- amorphous In-Ga-Zn oxide (In:Ga:Zn = 1:1:2), O atom (neighbours Ga at 1.91 Å (which has 4 O), Zn at 1.94 Å (4 O), Zn at 1.99 Å (3 O), Zn at 2.13 Å (4 O); 2.28 Å from the defect) at an O vacancy (charge +2; the missing O was bonded to 1 Ga and 3 Zn; nearest metals Zn at 2.2 Å, Zn at 2.3 Å, Zn at 2.3 Å, Ga at 2.7 Å and Zn at 3.2 Å), 1 eV broadening, energy scale calibrated to ZnO's measured peak: r2SCAN with half a core hole (remark: such values missed their lab check; a learned potential made the glass) O K-edge XANES onset energy at σ = 0.25 Mb 532.07 eV, O K-edge absorption centroid position in the 528–548 eV window 538.93 eV, energy of the 1st of 3 peaks in the oxygen K-edge X-ray absorption spectrum 535.8 eV, O K-edge absorption peak energy (2nd of 3 peaks) 542.0 eV, O K-edge absorption peak energy (3rd of 3 peaks) 546.6 eV
- a-InZnO (In:Zn = 5:1), mean spectrum of 8 random O atoms, pristine structure from quench run 7, 1 eV line broadening, absolute energy scale set by the measured peak of ZnO: r2SCAN with a full core hole (remark: such values missed their lab check; a learned potential made the glass) O K-edge XANES onset energy at σ = 0.25 Mb 531.53 eV, O K-edge absorption centroid position in the 528–548 eV window 538.39 eV, energy of the 1st of 2 peaks in the oxygen K-edge X-ray absorption spectrum 533.3 eV, O K-edge absorption peak energy (2nd of 2 peaks) 537.2 eV